Simulation summary

- (10$\bar{1}$0) 6H-ZnS surface (space group P6$_3$mc), film thickness 4.4 Å: DFT (LDA) electron affinity 4.57 eV; vs measured: ZnS (cubic, F-43m): electron affinity 3.9 eV (298 K)